Formula & Functional & Shortest Ru–Si bond length between adsorbate and surface [Å] & Shortest Ru-Ru bond length at the adsorbate/surface interface [Å] & Adsorbate Ru–P bond length [Å] & d$_{max}$(F-P) within the adsorbate [Å] \\
\hline
Ru(PF3)2 adsorbed on Ru/Si-terminated CsCl-type RuSi(110) & rev-vdW-DF2 & 2.31 & 2.79 & 2.23 & 1.59 \\